DFT results

mBEEF predicts that the neutral point defect V_Rh in LaRhPdGa2 in P4/nmm (30-atom supercell, referenced to the pure elements) (remark: doubtful: it includes the strain energy of another functional's geometry) has a formation enthalpy of 1.96 eV.
DFT-r2SCAN predicts that the neutral point defect Cu_Au (11-fold site) in MnAu5Cu in P4/mmm (28-atom supercell, referenced to the pure elements) (remark: doubtful: it includes the strain energy of another functional's geometry) has a formation enthalpy of 0.22 eV.
DFT-r2SCAN predicts that a neutral C interstitial in W4Ir5Zn in P4/mmm (40-atom cell, from the pure elements) (remark: doubtful) has a formation enthalpy of 1.10 eV.
r2SCAN+D3(BJ) gives a neutral Ga vacancy (next to 4 Sb) in In5Ga2AsSb6 in Cm (42-atom cell, from the pure elements) a formation enthalpy of 2.66 eV.